trigonal BaRhAsO6 (space group P312), same cell size and shape as BaRhSbO6 by DFT-HSE06 → net magnetic moment μ 0.22 μB per atom
trigonal MnNi3Ga2 (space group P-3m1) by DFT-HSE06 → net magnetic moment μ 1.01 μB per atom
tetragonal Co4Ni (space group I4/m) by DFT-HSE06 (remark: doubtful: the cell isn't fully relaxed) → net magnetic moment μ 1.73 μB per atom
trigonal Ni8Li3Cu (space group P-3m1) by DFT-HSE06 → net magnetic moment μ 0.49 μB per atom
wolframite-type NiMoO4, -2% (010) biaxial strain by DFT-r2SCAN (remark: not the ground state) → net magnetic moment μ 0.33 μB per atom
FeCo3B2 (space group Fmm2) by DFT-PBEsol → net magnetic moment μ 0.80 μB per atom
monoclinic GdGa3O6 (space group C2/m) by DFT-r2SCAN → net magnetic moment μ 0.70 μB per atom
tetragonal Sc4HfTiIn6 (space group I4/mmm), +0.75% (001) biaxial strain by DFT-HSE06 → net magnetic moment μ 0.07 μB per atom
cubic TiCo3B (space group Pm-3m), same cell size and shape as ZrCo3B by DFT (LDA) → net magnetic moment μ 0.00 μB per atom
rhombohedral SnVS4 (space group R3m), same cell size and shape as SnMoS4 by DFT (LDA) → net magnetic moment μ 0.05 μB per atom
KSmSe2 (space group R-3m), at 1 GPa by SCAN+rVV10 → net magnetic moment μ 1.25 μB per atom
CuAl2-type FeGe2, under uniaxial strain of -2.4% in the [001] direction by DFT-HSE06 → net magnetic moment μ 0.70 μB per atom